First-principles data

Compound	Symmetry	Case	Functional	Remark	Result
Ru<sub>2</sub>GaB	C2/c, No. 15	Pt at the Ru position (Pt<sub>Ru</sub>), substituted fraction x = 1/12	DFT (PBEsol)	-	substitutional energy 0.22 eV
WAg(010)	Cmme, No. 67	8.9 Å thick film	HSEsol	-	density of states within about 0.2 eV of the Fermi energy 0.353 states/eV per atom
TiPtSi	P6<sub>3</sub>mc, No. 186	Au at the Pt position (Au<sub>Pt</sub>), substituted fraction x = 1/12	DFT (r2SCAN)	-	density of states within about 0.4 eV of the Fermi energy 0.423 states/eV per atom
Pb6Sn2Te3S5	Cm	-	PET-MAD-S 1.6 (machine-learned potential)	-	ω<sub>max</sub>(Γ) of the simulation cell 241.4 cm-1
BaMnRhAsP	C222<sub>1</sub>, No. 20	-	vdW-DF3-opt2	-	density of states within about 0.4 eV of the Fermi energy 0.640 states/eV per atom
BaPt<sub>2</sub>Sb<sub>2</sub>(110)	C2/m, No. 12	9.5 Å thick film	vdW-DF2	-	density of states within about 0.2 eV of the Fermi energy 0.542 states/eV per atom
HfFeRhIn	F-43m	Pb substituting for In, 1 in 8	DFT (r2SCAN)	-	lattice constant a 6.432 Å; average distance from the dopant site to its 8 nearest neighbors 2.832 Å; relative change in volume per atom 5.534 %
Au<sub>13</sub>In<sub>3</sub>	P-6m2, No. 187	Ga at the In position (Ga<sub>In</sub>) (site 1 of 2), substituted fraction x = 1/6	DFT (r2SCAN)	doubtful	substitutional energy 0.42 eV
ScAl<sub>5</sub>N<sub>6</sub>	P31m, No. 157	neutral O at an interstitial site (O<sub>i</sub>), 36-atom supercell, referenced to the pure elements	hybrid DFT (HSE06)	-	formation energy 1.01 eV
SnPt<sub>2</sub>O<sub>6</sub>	-	neutral O vacancy defect (Vac<sub>O</sub>) (next to 3 Pt) in a sheet, 27-atom supercell, referenced to the pure elements	DFT (PBEsol)	-	formation energy 2.44 eV
Ag<sub>2</sub>Cu<sub>2</sub>Al	P3m1, No. 156	-	MS-B86bl	doubtful: it includes the strain energy of another functional's geometry	formation energy from the elements 0.01 eV/atom
Sc4SbTe4	C2/m	neutral Te vacancy (5-fold site), 27-atom cell, from the pure elements	PET-OMAD-S (machine-learned potential)	-	formation energy 3.58 eV
Mn23C6	Fm-3m	-	GAM	doubtful	density of states within about 0.4 eV of the Fermi energy 0.913 states/eV per atom; degree of spin polarisation around E<sub>F</sub> 5.21 %; max. atomic spin moment m<sub>s</sub> 2.996 Bohr magnetons
Ta<sub>2</sub>WGe<sub>3</sub>Si<sub>3</sub>(001)	C2, No. 5	6.6 Å thick film	hybrid DFT (HSE06)	-	computed energy band gap 0.00 eV
ScFeC<sub>2</sub>	P4/nmm, No. 129	Ni at the Fe position (Ni<sub>Fe</sub>), substituted fraction x = 1/8	DFT (r2SCAN)	doubtful: it includes the strain energy of another functional's geometry	substitutional energy -0.35 eV
Ag2Al3	R-3m	neutral Ag vacancy, 35-atom cell	DFT (PBEsol)	-	density of states within about 0.4 eV of the Fermi energy 0.324 states/eV per atom
Mn2Ge	-	(10-10) film, about 14 Å thick, with Ni for the outermost Mn	HSEsol	-	magnetization M 2.10 μB/atom
Ca6Mg2O	Fm-3m	N substituting for O, 1 in 4	DFT (r2SCAN)	-	lattice constant a 10.26 Å; average distance from the dopant site to its 6 nearest neighbors 2.429 Å; relative change in volume per atom 0.613 %
Sn3Pt2S8Se2	P3m1	As substituting for S (site 5 of 8), 1 in 24	DFT (r2SCAN)	doubtful: it includes the strain energy of another functional's geometry	substitutional energy 0.84 eV
Mg<sub>6</sub>IrZn	I4/mmm, No. 139	-	TM	doubtful: it includes the strain energy of another functional's geometry	formation energy from the elements -0.10 eV/atom
YPd<sub>2</sub>Si<sub>2</sub>(100)	I4/mmm, No. 139	8.2 Å thick film	r2SCAN+SOC	doubtful	density of states within about 0.2 eV of the Fermi energy 0.538 states/eV per atom
IrSnSe	P2<sub>1</sub>/c, No. 14	-	DFT-LDA	doubtful: it includes the strain energy of another functional's geometry	formation energy from the elements -0.32 eV/atom
Sc2In2Al2GaN7	Cm	-	hybrid DFT (HSE06)	-	average volume per atom 10.6 Å3/atom
Cd<sub>2</sub>PbGeP<sub>4</sub>	I-4, No. 82	-	DFT-LDA	-	Hill shear modulus 32.24 GPa; VRH Young's modulus 83.99 GPa; ω<sub>max</sub>(Γ) of the simulation cell 362.1 cm-1; Poisson's ratio (Hill) 0.302; v<sub>L</sub> (polycrystal) 4.553 km s⁻¹; aggregate shear-wave velocity V<sub>S</sub> 2.423 km s⁻¹